SrPt2PbGe in No. 129
functional: HSE
remark: doubtful: it includes the strain energy of another functional's geometry
formation enthalpy: -0.8 eV per atom

UPd2Sn3 in P6/mmm
functional: GGA-PBEsol
remark: not the ground state
ρ: 10.34 g/cm3
avg. NN distance r_NN: 2.849 Å
cell length a: 5.918 Å
cell length c: 4.274 Å
average nearest-neighbor distance at the 8-coordinate Sn site: 2.847 Å

Ti3Pt4 in No. 139
functional: PET-OMat-S (machine-learned potential)
compression modulus: 173 GPa

magnesium cyanamide in No. 194
functional: r²SCAN
cell length a: 3.253 Å
cell length c: 9.423 Å
ρ: 2.474 g/cm3
avg. NN distance r_NN: 1.467 Å